DFT results

1. Sc2Ge2O7 (Fd-3m): r²SCAN+rVV10 incompressibility 239 GPa